First-principles data

Formula  System  Theory  Remark  Line energy of a shear domain wall in the Frenkel-Kontorova model [eV/nm]  Tensile domain-wall energy per unit length in the FK model [eV/nm]  Tensile domain wall thickness in the FK model [nm]
AbbA BccB → AbbA CaaC sliding transition in GaSe-type In$_{2}$SSe bilayers with S faces at the interface (Se-In-In-S below, S-In-In-Se above)  stacking notation starts at the bottom, capitals mark anions  r2SCAN+rVV10  not checked against measurements  0.733  1.236  5.48